First-principles data

[DFT-r2SCAN] CsMnVCl6 (11-20) (P312), 12.6 Å slab: mean NN distance = 2.474 angstrom, height difference between the highest and lowest nuclei in the film = 12.26 angstrom, minimum nearest-neighbour distance = 2.203 angstrom
[DFT-r2SCAN] Au5Ag2 (C2/c), (100) surface, 12.8 Å film: mean NN distance = 2.818 angstrom, height difference between the highest and lowest nuclei in the film = 11.59 angstrom, minimum nearest-neighbour distance = 2.759 angstrom
[DFT-r2SCAN] MgCoGe (100) (P4/nmm), 13.4 Å slab: mean NN distance = 2.444 angstrom, height difference between the highest and lowest nuclei in the film = 11.94 angstrom, minimum nearest-neighbour distance = 2.285 angstrom
[DFT-r2SCAN] ordered Ta0.25Nb0.75As0.5P0.5 (010) (Cm), 6.8 Å slab: mean NN distance = 2.478 angstrom, height difference between the highest and lowest nuclei in the film = 5.554 angstrom, minimum nearest-neighbour distance = 2.400 angstrom
[DFT-r2SCAN] Ni2Se3 (10-11) (R-3c), 7.5 Å slab: mean NN distance = 2.286 angstrom, height difference between the highest and lowest nuclei in the film = 6.444 angstrom, minimum nearest-neighbour distance = 2.252 angstrom
[DFT-HSE06] Mg3S2Se (Immm), (100) surface, 9.3 Å film: mean NN distance = 2.523 angstrom, height difference between the highest and lowest nuclei in the film = 7.761 angstrom, minimum nearest-neighbour distance = 2.447 angstrom
[DFT-r2SCAN] Co2AlGe2 (0001) (P-3m1), 4.7 Å slab: mean NN distance = 2.383 angstrom, height difference between the highest and lowest nuclei in the film = 3.167 angstrom, minimum nearest-neighbour distance = 2.367 angstrom
[DFT-r2SCAN] AuAsTe (100) (C2/m), 5.7 Å slab: mean NN distance = 2.489 angstrom, height difference between the highest and lowest nuclei in the film = 5.135 angstrom, minimum nearest-neighbour distance = 2.416 angstrom
[HSE06+D3] KSnFI2 (P21/m), sheet, thickness of 2 layers: mean NN distance = 2.655 angstrom, z_max − z_min of the atomic positions = 15.26 angstrom, average spacing between neighboring layers = 8.783 angstrom
[DFT-HSE06] ordered Mg0.2Cd0.8Te (11-20) (R3m), 9.2 Å slab: mean NN distance = 2.777 angstrom, height difference between the highest and lowest nuclei in the film = 7.430 angstrom, minimum nearest-neighbour distance = 2.739 angstrom
[DFT-r2SCAN] ordered Sr0.5Ca0.5AuGa (11-20) (P-3m1), 4.6 Å slab: mean NN distance = 2.724 angstrom, height difference between the highest and lowest nuclei in the film = 3.511 angstrom, minimum nearest-neighbour distance = 2.574 angstrom
[DFT-HSE06] Ag3PTe4 (Pmn21), (100) surface, 17.3 Å film: mean NN distance = 2.601 angstrom, height difference between the highest and lowest nuclei in the film = 16.77 angstrom, minimum nearest-neighbour distance = 2.482 angstrom